Computed values

r2SCAN+rVV10 predicts that the band of the symmetric Hf-O stretch of O bonded to C and Hf (one mode per cell) at the reacting site after the step O-Hf(OMe)3* → O-HfH(OMe)2* + H2C=O (earlier: Hf(OMe)4 monomer binds at O-H and loses OMe as MeOH) on SiO2(101) (α-cristobalite, 4.9 single silanols/nm²) (in-plane cell area of 1.6 nm²) (remark: not checked against measurements; the product may have lower forms; less sure, as it couples to atoms that were held) has an IR intensity per cell with the field normal to the surface of 8.2 km/mol.